Calculated properties

- Pb2Bi2S3Po2 [P-3m1]: rVV10 (remark: doubtful: the gap is so narrow that the bands may be inverted) CBM effective mass 0.07 m0
- TiPt3TeSe7 [Cm, #8]: mBEEF (remark: doubtful: it includes the strain energy of another functional's geometry) formation energy from the elements -0.53 eV per atom
- Hg5MgS6 [C222, #21]: r²SCAN CBM effective mass 0.06 m0
- In4Ga2P5As [P3m1], +3% uniaxial strain along [1-100]: GGA-PBEsol E(ε) − E(0) 6.029 meV/atom, uniaxial stress (tension positive) 2.714 GPa